DFT results

rev-vdW-DF2 gives an ordered monolayer of the alcohol C10H5F17O (R-OH → RO* + ½ H2, R = 1H,1H,2H,2H-perfluorodecyl) on bare TiN(100) (3.74 molecules per nm², 2 per cell) (remark: this kind of calculation missed its lab check; such changes were mostly too negative) a Φ_coated − Φ_uncoated of 1.91 eV.